gaseous Cu(NH3), name: amminecopper; ωB97X-D3(BJ); zero point energy (ZPE) 1.015 eV; lowest harmonic frequency 275 1/cm; maximum harmonic vibrational wavenumber 3609 1/cm
gaseous BCl2(dmae)⁺, doublet, cation of: dichloro(2-dimethylaminoethoxy)borane; ωB97X-D3(BJ); zero point energy (ZPE) 4.214 eV
gaseous V(SH)2, name: bis(sulfanyl)vanadium; ωB97X-D3(BJ); zero point energy (ZPE) 0.460 eV; lowest harmonic frequency 26 1/cm; maximum harmonic vibrational wavenumber 2711 1/cm
gaseous TaMe3⁻, doublet, anion of: trimethyltantalum; ωB97X-D3(BJ) (remark: a ground state's spin is unsure); zero point energy (ZPE) 2.704 eV